Calculated properties

Calculations on the reaction Ir(acac)(CO)2(g) → Ir(s) + CH3C(O)CHCCH2(g) + 1/2 CO2(g) + 3/2 CO(g) + 1/2 H2O(g) (acac: acetylacetonate) with rev-vdW-DF2 (remark: this method missed its lab check, putting depositions too far uphill) yield a reaction energy from total electronic energies of 2.66 eV, a Gibbs reaction energy at 200 °C, all gases at 1 bar each of 0.55 eV, a Gibbs reaction energy at 300 °C, all gases at 1 bar each of 0.15 eV and a Gibbs reaction energy at 400 °C, all gases at 1 bar each of -0.24 eV.
With rev-vdW-DF2, we obtain for the reaction NbI$_{5}$(g) + 13/4 Si$_{3}$H$_{8}$(g) → NbSi$_{2}$(s) + 5/2 SiH$_{2}$I$_{2}$(g) + 21/4 SiH$_{4}$(g), per NbI$_{5}$ consumed (remark: this method missed its lab check, putting depositions too far uphill) a reaction energy from total electronic energies of -2.60 eV, a Gibbs reaction energy at 200 °C, all gases at 1 bar each of -4.30 eV, a Gibbs reaction energy at 300 °C, all gases at 1 bar each of -4.62 eV and a Gibbs reaction energy at 400 °C, all gases at 1 bar each of -4.92 eV.
With r²SCAN+rVV10//rev-vdW-DF2, we obtain for the reaction RhCp(CO)2(g) + 1/2 H2(g) → Rh(s) + CpH(g) + 2 CO(g) (remark: this method missed its lab check, putting depositions too far uphill) a reaction energy from total electronic energies of 1.46 eV, a Gibbs reaction energy at 200 °C, all gases at 1 bar each of 0.37 eV, a Gibbs reaction energy at 300 °C, all gases at 1 bar each of 0.15 eV and a Gibbs reaction energy at 400 °C, all gases at 1 bar each of -0.07 eV.
Calculations on the reaction Pt(CH3)3Cp(g) + SiH3N(CH3)2(g) → PtSi(s) + CpH(g) + CH3NCH2(g) + 3/2 C2H4(g) + 3 H2(g) with optB88-vdW//rev-vdW-DF2 (remark: this method missed its lab check, putting depositions too far uphill) yield a reaction energy from total electronic energies of 0.26 eV, a Gibbs reaction energy at 200 °C, all gases at 1 bar each of -2.91 eV, a Gibbs reaction energy at 300 °C, all gases at 1 bar each of -3.47 eV and a Gibbs reaction energy at 400 °C, all gases at 1 bar each of -4.02 eV.
With RPBE//rev-vdW-DF2, we obtain for the reaction RuH2(PF3)4(g) + 3 [AlH(CH3)2]2(g) → RuAl6(s) + 4 PF3(g) + 4 H2(g) + 12 CH3(g) (remark: this method missed its lab check, putting depositions too far uphill) a reaction energy from total electronic energies of 21.09 eV, a Gibbs reaction energy at 200 °C, all gases at 1 bar each of 9.08 eV, a Gibbs reaction energy at 300 °C, all gases at 1 bar each of 6.90 eV and a Gibbs reaction energy at 400 °C, all gases at 1 bar each of 4.74 eV.
Calculations on the reaction Ru(dmpd)2(g) + 14 (CH3)2NNH2(g) → Ru(s) + 14 CH3NCH2(g) + 14 HCN(g) + 25 H2(g) (dmpd: 2,4-dimethylpentadienyl) with RPBE//rev-vdW-DF2 (remark: this method missed its lab check, putting depositions too far uphill) yield a reaction energy from total electronic energies of 20.26 eV, a Gibbs reaction energy at 200 °C, all gases at 1 bar each of -13.23 eV, a Gibbs reaction energy at 300 °C, all gases at 1 bar each of -18.72 eV and a Gibbs reaction energy at 400 °C, all gases at 1 bar each of -24.29 eV.
Calculations on the reaction Rh(C2H4)2Cp(g) + Al(CH3)3(g) + 20/17 H2(g) → RhAl(s) + 19/17 CpH(g) + 2 C2H4(g) + 41/17 CH4(g) with r²SCAN+rVV10//rev-vdW-DF2 (remark: this method missed its lab check, putting depositions too far uphill) yield a reaction energy from total electronic energies of -3.22 eV, a Gibbs reaction energy at 200 °C, all gases at 1 bar each of -4.47 eV, a Gibbs reaction energy at 300 °C, all gases at 1 bar each of -4.75 eV and a Gibbs reaction energy at 400 °C, all gases at 1 bar each of -5.01 eV.
Calculations on the reaction Ni(CH2CHCH2)2(g) + Si2H6(g) → NiSi2(s) + 2 CH3CHCH2(g) + 2 H2(g) with r²SCAN+rVV10//rev-vdW-DF2 (remark: this method missed its lab check, putting depositions too far uphill) yield a reaction energy from total electronic energies of -3.29 eV, a Gibbs reaction energy at 200 °C, all gases at 1 bar each of -4.35 eV, a Gibbs reaction energy at 300 °C, all gases at 1 bar each of -4.59 eV and a Gibbs reaction energy at 400 °C, all gases at 1 bar each of -4.83 eV.
Calculations on the reaction 86 TiAl(s) + [Al(N(CH3)2)3]2(g) → 44 TiAl2(s) + 6 Ti2N(s) + 18 TiH2(s) + 12 TiC(s) with rev-vdW-DF2 (remark: this method missed its lab check, putting depositions too far uphill) yield a reaction energy from total electronic energies of -54.39 eV, a Gibbs reaction energy at 200 °C, all gases at 1 bar each of -52.74 eV, a Gibbs reaction energy at 300 °C, all gases at 1 bar each of -51.76 eV and a Gibbs reaction energy at 400 °C, all gases at 1 bar each of -50.84 eV.
With optB88-vdW//rev-vdW-DF2, we obtain for the reaction Mo((CH3)3CN)2(N(CH3)2)2(g) + 14 N2H4(g) → Mo(s) + HN(CH3)2(g) + CH3NCH2(g) + 8 HCN(g) + 22 NH3(g) (remark: this method missed its lab check, putting depositions too far uphill) a reaction energy from total electronic energies of -6.79 eV, a Gibbs reaction energy at 200 °C, all gases at 1 bar each of -20.78 eV, a Gibbs reaction energy at 300 °C, all gases at 1 bar each of -23.37 eV and a Gibbs reaction energy at 400 °C, all gases at 1 bar each of -25.96 eV.
Calculations on the reaction 3 IrCp(CO)2(g) + 10 SiH3Cl(g) → Ir3Si5(s) + 3 CpH(g) + 5 SiCl2(g) + 6 CO(g) + 27/2 H2(g) with rev-vdW-DF2 (remark: this method missed its lab check, putting depositions too far uphill) yield a reaction energy from total electronic energies of 4.27 eV, a Gibbs reaction energy at 200 °C, all gases at 1 bar each of -5.11 eV, a Gibbs reaction energy at 300 °C, all gases at 1 bar each of -6.88 eV and a Gibbs reaction energy at 400 °C, all gases at 1 bar each of -8.66 eV.
Calculations on the reaction Ni(acac)2(g) + 2 Al(CH3)3(g) → Ni(s) + 2 Al(acac)(CH3)2(g) + C2H2(g) + 2 H2(g) (acac: acetylacetonate) with optB88-vdW//rev-vdW-DF2 (remark: this method missed its lab check, putting depositions too far uphill) yield a reaction energy from total electronic energies of -1.38 eV, a Gibbs reaction energy at 200 °C, all gases at 1 bar each of -2.71 eV, a Gibbs reaction energy at 300 °C, all gases at 1 bar each of -2.92 eV and a Gibbs reaction energy at 400 °C, all gases at 1 bar each of -3.13 eV.
With rev-vdW-DF2, we obtain for the reaction TiCl4(g) + 7/3 Al(CH3)3(g) + 7/2 H2(g) → TiAl(s) + 4/3 AlCl3(g) + 7 CH4(g) (remark: this method missed its lab check, putting depositions too far uphill) a reaction energy from total electronic energies of -4.72 eV, a Gibbs reaction energy at 200 °C, all gases at 1 bar each of -4.39 eV, a Gibbs reaction energy at 300 °C, all gases at 1 bar each of -4.44 eV and a Gibbs reaction energy at 400 °C, all gases at 1 bar each of -4.46 eV.
Calculations on the reaction Sc(Me-amd)3(g) + 2 [AlCl3]2(g) + 4 H2(g) → Al3Sc(s) + Al(Me-amd)Cl2(g) + 2 CH3CHNCH3(g) + 2 HCN(g) + 10 HCl(g) (Me-amd: N,N'-dimethylacetamidinate) with RPBE//rev-vdW-DF2 (remark: this method missed its lab check, putting depositions too far uphill) yield a reaction energy from total electronic energies of 14.77 eV, a Gibbs reaction energy at 200 °C, all gases at 1 bar each of 8.52 eV, a Gibbs reaction energy at 300 °C, all gases at 1 bar each of 7.33 eV and a Gibbs reaction energy at 400 °C, all gases at 1 bar each of 6.15 eV.
With rev-vdW-DF2, we obtain for the reaction Ta((CH3)3CN)(N(CH3)2)3(g) → Ta(s) + CH3C(CH2)CH3(g) + 3 CH3NCH2(g) + 2 H2(g) + 1/2 N2(g) (remark: this method missed its lab check, putting depositions too far uphill) a reaction energy from total electronic energies of 5.70 eV, a Gibbs reaction energy at 200 °C, all gases at 1 bar each of 1.04 eV, a Gibbs reaction energy at 300 °C, all gases at 1 bar each of 0.22 eV and a Gibbs reaction energy at 400 °C, all gases at 1 bar each of -0.60 eV.
Calculations on the reaction 4 Ru(tmm)(CO)3(g) + 95/3 Al(CH3)3(g) + 16/3 H2(g) → Ru4Al13(s) + 56/3 AlH(CH3)2(g) + 8 C2H2(g) + 12 CO(g) + 173/3 CH3(g) (tmm: trimethylenemethane) with optB88-vdW//rev-vdW-DF2 (remark: this method missed its lab check, putting depositions too far uphill) yield a reaction energy from total electronic energies of 129.63 eV, a Gibbs reaction energy at 200 °C, all gases at 1 bar each of 84.44 eV, a Gibbs reaction energy at 300 °C, all gases at 1 bar each of 76.53 eV and a Gibbs reaction energy at 400 °C, all gases at 1 bar each of 68.70 eV.
Calculations on the reaction 6 RuSi(s) + Si3H8(g) → 3 Ru2Si3(s) + 4 H2(g) with RPBE//rev-vdW-DF2 (remark: not checked against measurements) yield a reaction energy from total electronic energies of -1.89 eV, a Gibbs reaction energy at 200 °C, all gases at 1 bar each of -3.24 eV, a Gibbs reaction energy at 300 °C, all gases at 1 bar each of -3.49 eV and a Gibbs reaction energy at 400 °C, all gases at 1 bar each of -3.75 eV.
With r²SCAN+rVV10//rev-vdW-DF2, we obtain for the reaction 3 RhF6(g) + 17 SiH3Cl(g) → Rh3Si4(s) + 9/2 SiF4(g) + 17/2 SiCl2(g) + 51/2 H2(g) (remark: this method missed its lab check, putting depositions too far uphill) a reaction energy from total electronic energies of -38.54 eV, a Gibbs reaction energy at 200 °C, all gases at 1 bar each of -49.75 eV, a Gibbs reaction energy at 300 °C, all gases at 1 bar each of -51.83 eV and a Gibbs reaction energy at 400 °C, all gases at 1 bar each of -53.95 eV.
With optB88-vdW//rev-vdW-DF2, we obtain for the reaction Co(CO)3(NO)(g) + 2 SiH3N(CH3)2(g) → CoSi2(s) + CH3NCH2(g) + HCN(g) + 4 CO(g) + 6 H2(g) + 1/2 N2(g) (remark: this method missed its lab check, putting depositions too far uphill) a reaction energy from total electronic energies of 4.59 eV, a Gibbs reaction energy at 200 °C, all gases at 1 bar each of -2.32 eV, a Gibbs reaction energy at 300 °C, all gases at 1 bar each of -3.52 eV and a Gibbs reaction energy at 400 °C, all gases at 1 bar each of -4.73 eV.
Calculations on MoO$_{2}$Br$_{2}$(g) + 5 SiH$_{2}$Cl$_{2}$(g) → MoSi$_{2}$(s) + SiBr$_{2}$(g) + 2 SiO(g) + 10 HCl(g) with r²SCAN+rVV10//rev-vdW-DF2 (remark: this method missed its lab check, putting depositions too far uphill) yield a reaction energy from total electronic energies of 10.50 eV, a Gibbs reaction energy at 200 °C, all gases at 1 bar each of 5.93 eV, a Gibbs reaction energy at 300 °C, all gases at 1 bar each of 5.04 eV and a Gibbs reaction energy at 400 °C, all gases at 1 bar each of 4.15 eV.
Calculations on the reaction Ru(acac)2(CO)2(g) + SiH3N(CH3)2(g) → RuSi(s) + 4/5 CH2CCCCH2(g) + CH3NCH2(g) + 2 CH3CHO(g) + 4 CO(g) + 17/5 H2(g) (acac: acetylacetonate) with rev-vdW-DF2 (remark: this method missed its lab check, putting depositions too far uphill) yield a reaction energy from total electronic energies of 9.11 eV, a Gibbs reaction energy at 200 °C, all gases at 1 bar each of 1.45 eV, a Gibbs reaction energy at 300 °C, all gases at 1 bar each of 0.08 eV and a Gibbs reaction energy at 400 °C, all gases at 1 bar each of -1.28 eV.
With r²SCAN+rVV10//rev-vdW-DF2, we obtain for the reaction 7 Al(CH3CH(CH2)CH3)3(g) + TiCl4(g) → Al3Ti(s) + 4 Al(CH3CH(CH2)CH3)2Cl(g) + 13 CH3C(CH2)CH3(g) + 13/2 H2(g) (remark: this method missed its lab check, putting depositions too far uphill) a reaction energy from total electronic energies of 8.50 eV, a Gibbs reaction energy at 200 °C, all gases at 1 bar each of -4.39 eV, a Gibbs reaction energy at 300 °C, all gases at 1 bar each of -6.69 eV and a Gibbs reaction energy at 400 °C, all gases at 1 bar each of -9.00 eV.
Calculations on the reaction 1/2 [Al(N(CH3)2)3]2(g) + CoCp(CO)2(g) + H2(g) → CoAl(s) + CH3CHCH2(g) + 3 CH3NCH2(g) + C2H4(g) + 2 CO(g) with rev-vdW-DF2 (remark: this method missed its lab check, putting depositions too far uphill) yield a reaction energy from total electronic energies of 5.02 eV, a Gibbs reaction energy at 200 °C, all gases at 1 bar each of 1.02 eV, a Gibbs reaction energy at 300 °C, all gases at 1 bar each of 0.25 eV and a Gibbs reaction energy at 400 °C, all gases at 1 bar each of -0.52 eV.
Calculations on the reaction W((CH3)3CN)2(N(CH3)2)2(g) + Si2H6(g) → WSi2(s) + 2 CH3C(CH2)CH3(g) + 2 CH3NCH2(g) + 2 H2(g) + 2 NH3(g) with r²SCAN+rVV10//rev-vdW-DF2 (remark: this method missed its lab check, putting depositions too far uphill) yield a reaction energy from total electronic energies of 1.30 eV, a Gibbs reaction energy at 200 °C, all gases at 1 bar each of -2.98 eV, a Gibbs reaction energy at 300 °C, all gases at 1 bar each of -3.82 eV and a Gibbs reaction energy at 400 °C, all gases at 1 bar each of -4.66 eV.
With rev-vdW-DF2, we obtain for the reaction Ti(N(CH3)2)2Cl2(g) + 3/2 Si2H6(g) → TiSi2(s) + 2 CH3NCH2(g) + SiCl2(g) + 11/2 H2(g) (remark: this method missed its lab check, putting depositions too far uphill) a reaction energy from total electronic energies of 3.73 eV, a Gibbs reaction energy at 200 °C, all gases at 1 bar each of -0.24 eV, a Gibbs reaction energy at 300 °C, all gases at 1 bar each of -0.95 eV and a Gibbs reaction energy at 400 °C, all gases at 1 bar each of -1.67 eV.
Calculations on the reaction 2 Ni(Me-amd)2(g) + SiH3CH3(g) → Ni2Si(s) + 2 HMe-amd(g) + 2 CH3NCCH2(g) + 2 CH2NH(g) + 3/2 H2(g) + CH3(g) (HMe-amd: N,N'-dimethylacetamidine, Me-amd: N,N'-dimethylacetamidinate) with RPBE//rev-vdW-DF2 (remark: this method missed its lab check, putting depositions too far uphill) yield a reaction energy from total electronic energies of 2.61 eV, a Gibbs reaction energy at 200 °C, all gases at 1 bar each of -1.85 eV, a Gibbs reaction energy at 300 °C, all gases at 1 bar each of -2.69 eV and a Gibbs reaction energy at 400 °C, all gases at 1 bar each of -3.52 eV.